Simulation summary

crystal	space group	case	functional	HSE06 electron injection barrier from Si [eV]	HSE06 hole injection barrier from silicon [eV]	HSE06 carrier barrier min(ΔE_c, ΔE_v) from Si [eV]
CdAlSbTe	Pmn21	(100) surface, against: Si	band alignment (HSE06, as a correction to r²SCAN+rVV10)	0.77	-0.07	-0.07
Cd1 Cu2 Sn1 Te4 (110)	I-42m	against: Si	band alignment (HSE06, as a correction to r²SCAN+rVV10)	-0.44	0.00	-0.44